Calculated properties

Crystal  Case  Theory  net Bader charge on Ga in the ground state [e]  Δq_Bader(Ga) relative to the pristine bulk [e]
3C-gallium phosphide  Si-on-Ga substitution neighboring a Te-on-P substitution, charge 0, atom: Ga with 3 P at 2.33 to 2.35 Å and 1 Te at 2.61 Å, 2.6 Å from the defect  r2SCAN meta-GGA  0.75  -0.05